Calculated properties

Rh(C2H7NO)(H2O)4³⁺ (aq), octahedral, singlet, ligand bound by 1 alcohol OH and 1 amine N, protonated at coordinated alcohol O; ligand, in any protonation state: ethanolamine / B3LYP-D4/C-PCM with 12 explicit outer waters / average Rh–N(amine) bond length: 2.029 angstrom / average rhodium–alcohol OH bond length: 2.055 angstrom / average Rh–Ow bond distance: 2.068 angstrom / total number of HBs donated to the outer solvating waters: 10 / number of H-bonds accepted by the solute from the outer waters: 3